At the r2SCAN-D4//PBE0-D3(BJ) level, the gas-phase reaction Se(OMe)2 + H2O → Se(OH)(OMe) + MeOH (remark: not checked against measurements) shows a reaction enthalpy at 298 K of 14.1 kJ/mol.
At the optB88-vdW//PBE0-D3(BJ) level, the gas-phase reaction Co(CO)3(NO) → Co(CO)3 + NO (remark: not checked against measurements) shows a reaction enthalpy at 298 K of 292.4 kJ/mol.
According to rev-vdW-DF2//PBE0-D3(BJ), the gas-phase reaction Al(CH3CH(CH2)CH3)F2 → Al(CH3)F2 + CH3CHCH2 (remark: the same calculation in ωB97M-V missed its lab check) has a reaction enthalpy at 298 K of 73.9 kJ/mol.
At the ωB97M-V//PBE0-D3(BJ) level, the gas-phase reaction HfCp2Me2 + H2O → HfCp2Me(OH) + CH4 (remark: not checked against measurements) shows a reaction enthalpy at 298 K of -153.3 kJ/mol, a Gibbs energy of reaction at 298 K and 1 bar of -151 kJ/mol, a Gibbs energy of reaction at 500 K and 1 bar of -149 kJ/mol and a Gibbs energy of reaction at 700 K and 1 bar of -147 kJ/mol.